Simulation summary

At the GGA-PBEsol level, BeZnSnPbAs4 in I-4, No. 82 shows a volume of 24.0 A^3/atom.
At the MACE-MPA-0 (machine-learned potential) level, FeNiAl2 in P4/mmm (on the lattice of FePdAl2) (remark: without LO-TO splitting) shows a top zone-centre optical mode of 233 1/cm.
At the r²SCAN level, MgZrN2 in R-3m, No. 166 shows an a of 3.212 Å, a unit cell dimension c of 15.37 Å, a ρ of 5.207 g/cm3, a mean nearest-neighbour (NN) spacing of 2.238 Å, a shortest N–X distance (X in the first shell) of 2.222 Å and a longest N bond length in the first coordination shell of 2.286 Å.
According to PET-MAD-S 1.6 (machine-learned potential), HfZr2N in Immm (remark: without LO-TO splitting) has a top zone-centre optical mode of 541 1/cm.
At the HSE06 level, PtB in P4/nmm, No. 129 shows a computed bandgap of 0.00 eV.
At the GGA-PBEsol level, MgBe2ZnS4 in P-42m shows a volume of 17.3 A^3/atom.
At the HSE06 level, SrZn2AgGa in I4mm, No. 107 (with the lattice vectors of SrZn2InGa) shows a DOS within ~0.2 eV of EF of 0.453 states/eV per atom.
According to r²SCAN, Mg7Ga in P-6m2, No. 187 (remark: doubtful: the k-mesh, or the interpolation on it, may be too coarse) has an a of 6.293 Å and a unit cell dimension c of 4.998 Å.
According to HSE06+D3(BJ), Ti3SSe5 in P3m1, No. 156 has an E_f of -1.34 eV atom⁻¹.
At the GGA-PBEsol level, TiMo2V in F-43m (remark: without LO-TO splitting) shows a top zone-centre optical mode of 283 1/cm.
According to LDA, NaIn2I3 in Immm, No. 71 (-1.5% biaxial strain parallel to (010)) (remark: without LO-TO splitting) has a top zone-centre optical mode of 155 1/cm.
According to GGA-PBEsol, SbNbO4 in I41/a has an E_f of -2.06 eV atom⁻¹.
According to HSE06, HP-LaPdSn has a computed bandgap of 0.00 eV.
According to r²SCAN, MgZr2Rh in P4mm, No. 99 (uniaxial [110] strain of +0.5%) has a volume of 19.7 A^3/atom.
At the vdW-DF2 level, ZrWSe2Te2 in P3m1, No. 156 shows a DOS within ~0.2 eV of EF of 0.394 states/eV per atom.
At the GGA-PBEsol level, BaGeAs2O8 in C2/m, No. 12 (-0.5% biaxial strain parallel to (001)) shows a computed minimum direct band gap of 3.094 eV.
According to GGA-PBEsol, BaLaCu4 in P6/mmm, No. 191 (remark: doubtful) has a DOS within ~0.2 eV of EF of 0.550 states/eV per atom.
According to PET-OMAD-S (machine-learned potential), Y6P3TeS2 in C2/m, No. 12 has an incompressibility of 88 GPa.
At the GGA-PBEsol level, Pt5Au in P4/mmm (+2.4% biaxial strain in the (001) plane, other dimensions held) shows a softest optical mode frequency at q = 0 (negative if unstable) of 41.65 1/cm.
According to HSE06, Cd4Zn2SeS3Te2 in C2, No. 5 has an E_f of -0.71 eV atom⁻¹.
At the r²SCAN level, ScAsTe in P4/nmm, No. 129 (remark: without LO-TO splitting) shows a top zone-centre optical mode of 218 1/cm.
At the GGA-PBEsol level, CaRuIrSi2 in I-4m2, No. 119 shows a bulk resistivity at room temperature of 23.4 μΩ·cm.
At the HSE06 level, Ba2PtCuN in P4/mmm, No. 123 shows a computed bandgap of 0.00 eV.
According to r2SCAN+rVV10, TiMo5 in Cmmm, No. 65 has a volume of 15.5 A^3/atom.